Computed values

- ScCo2Sn (Fm-3m): DFT (r2SCAN) magnetic moment 0.29 Bohr magnetons per atom [experimental value: saturation moment per atom 0.255 μB (at 4.2 or 5 K)]
- intermetallic Ti₅VRhNi (Pmm2, no. 25): hybrid DFT (HSE06) calculated band gap 0.00 eV
- Rh8FeCo (Cmmm): DFT (PBEsol) volume per atom 13.0 Å³ per atom
- Sn₂Hg₂SeTe₃ (Cmmm, no. 65): DFT (r2SCAN) mass density 7.904 g/cm^3, average nearest-neighbour interatomic distance 3.022 Å, unit cell dimension a 8.596 Å, b lattice parameter 12.49 Å, c-axis lattice parameter 4.306 Å, average nearest-neighbor distance at the 6-coordinate Hg site 3.069 Å
- intermetallic MnAg₃ (Pm3̄m, no. 221): SCAN+rVV10 (remark: not the ground state) E_form 0.06 eV/atom
- Fe3GaTl2 (P4/mmm): DFT (PBEsol) calculated band gap 0.00 eV
- intermetallic MoW₆ (C2/m, no. 12): GFN1-xTB (tight binding) isotropic shear modulus μ (Hill approximation) 127.4 GPa, E_Hill 326.2 GPa, VRH Poisson's ratio 0.281, longitudinal sound speed in the polycrystalline material 5.034 km s⁻¹, speed of sound (shear waves, polycrystal) 2.779 km s⁻¹, ΘD (elastic) 356.9 K
- CdTiBr₆ (cadmium titanium bromide) (R3̄, no. 148): DFT (r2SCAN) hole eff. mass (directional harmonic avg.) 0.979 mₑ, median of the energy distribution of optical transitions 3.942 eV
- HfSn4S8Se2 (C2/m), +1.5% biaxial strain in the (001) plane: r2SCAN+D3(BJ) volume per atom 24.0 Å³ per atom
- intermetallic ZrTa₄Mo (Amm2, no. 38): TM density of states within about 0.2 eV of the Fermi energy 1.337 states/eV per atom
- half-Heusler NbIrGe (F4̄3m, no. 216): DFT (PBEsol) lowest zone-center optical phonon frequency (negative if imaginary) 200.1 cm^-1, birefringence Δn (ne − no) 0.000
- macedonite (lead titanium oxide), +2.25% [110]/[001] shear strain: r2SCAN+SOC hole eff. mass (directional harmonic avg.) 0.544 mₑ, E(ε) − E(0) 1.045 meV per atom, stress in shear 1.124 GPa
- La2Zr2O7 (Fd-3m), +1% biaxial strain in the (001) plane: HLE16 (remark: doubtful) hole eff. mass (directional harmonic avg.) 0.971 mₑ
- Eu₂H₃Cl (P3̄m1, no. 164), (0001)-plane biaxial strain: +2.4%: PBEsol+SOC magnetic moment 2.32 Bohr magnetons per atom
- POBr3 (Pmn21), on the lattice of POCl3: DD-PBE0 calculated Eg^dir 6.077 eV
- InAl₅Sb₆ (indium aluminum antimonide) (Pm, no. 6), (001)-plane biaxial strain: +1%: DFT (PBEsol) hole eff. mass (directional harmonic avg.) 0.159 mₑ, E(ε) − E(0) 2.116 meV per atom, average in-plane normal stress (+ tensile, − compressive) 1.095 GPa
- NiTa₂Se₆ (nickel tantalum selenide) (C2/m, no. 12), 1.5 GPa: rVV10 volume per atom 21.8 Å³ per atom
- In₃BAs₄ (R3̄m, no. 166), 6 GPa: DFT (r2SCAN) density of states within about 0.2 eV of the Fermi energy 0.429 states/eV per atom
- C₁₈H₁₂Br₄ (P1̄, no. 2), 4 GPa: r2SCAN+D3(BJ) (remark: without LO-TO splitting) highest Γ-point phonon frequency 3244 cm^-1
- intermetallic Li₃In (I4/mmm, no. 139): HSE12s speed of sound (shear waves, polycrystal) 2.193 km s⁻¹, ΘD (elastic) 274.2 K
- Cs₂AgCuBr₆ (cesium silver copper bromide) (I4/mmm, no. 139): M11-L calculated Eg^dir 0.286 eV
- NiTaF6 (P4/mmm), P4/mmm order with 67% unlike pairs: PBEsol+U magnetic moment 0.37 Bohr magnetons per atom
- intermetallic Zr₂Co₃Ni (R3̄m, no. 166): DFT (PBEsol) density of states within about 0.2 eV of the Fermi energy 1.242 states/eV per atom
- intermetallic Ru₈Cu (I4/mmm, no. 139): hybrid DFT (HSE06) density of states within about 0.2 eV of the Fermi energy 0.631 states/eV per atom